crystal & space group & system & theory & cell volume per atom [Å³ per atom] \\
\hline
WRe$_4$Al & F-43m & - & r2SCAN+SOC & 15.8 \\
MgSnSe$_2$ & P4/mmm & superlattice with 3/3 periodicity & GGA-PBEsol & 23.7 \\
TaNbWAl & P4/mmm & superlattice with 4/4 periodicity & PET-MAD-S 1.6 (machine-learned potential) & 16.8 \\
AlGaSe$_2$Te & R3m & - & PET-OMAD-S+D3(BJ) (machine-learned potential) & 23.4 \\